{"compound": "Ga5N4Sb", "space_group": "I-4m2", "method": "TASK", "theoretical VBM–CBM gap [eV]": 0.00}
{"compound": "La2O2Se", "space_group": "I4/mmm", "system": "+1% equibiaxial strain in (001), other strain components zero", "method": "HSE06 hybrid DFT", "theoretical VBM–CBM gap [eV]": 3.43}
{"compound": "NbWB", "space_group": "Cmcm", "method": "HSE06 hybrid DFT", "theoretical VBM–CBM gap [eV]": 0.00}
{"compound": "Au4Co3", "space_group": "I4/mmm", "method": "r2SCAN meta-GGA", "remark": "doubtful: it relaxed to a cell whose proportions differ from the given one's by over 8%", "theoretical VBM–CBM gap [eV]": 0.00}